DFT results

## InAs (F-43m) with Hf on 3.12% of the In sites (5.6×10²⁰ cm⁻³), periodic array of neutral dopants, at the undoped r2SCAN+rVV10 lattice, no spin-orbit coupling
TASK on r2SCAN geometries results
remark: not checked against measurements; dopant states pin the Fermi level, so the carrier count is an estimate
net magnetic moment per dopant: 0.63 μB
atom-resolved magnetic moment M(Hf): 0.36 μB
magnetic moment μNN on the neighbors of Hf: -0.06 μB

## 2H-stacked WSe2 (P63/mmc) in which bromine substitutes for 1.56% of the selenium atoms (impurity density 5.0×10²⁰ cm⁻³), layered bulk, neutral dopants in a periodic supercell, undoped r2SCAN+rVV10 lattice parameters, without SOC
LAK on r2SCAN+rVV10 geometries results
remark: not checked against measurements
net magnetic moment per dopant: 0.47 μB
atom-resolved magnetic moment M(Br): 0.01 μB
magnetic moment μNN on the neighbors of Br: 0.34 μB

## P-4m2 phase of InAlP2 in which carbon substitutes for 12.5% of the aluminum atoms (1.4×10²¹ dopants per cm³), ordered alloy, charge-neutral dopants repeated periodically, cell at the pristine-host r2SCAN lattice, dopant site symmetry m (Cs), spin-orbit omitted
TASK on r2SCAN geometries results
remark: not checked against measurements; another form is close in energy, and other methods may prefer it
net magnetic moment per dopant: 1 μB
atom-resolved magnetic moment M(C): 0.38 μB
magnetic moment μNN on the neighbors of C: 0.01 μB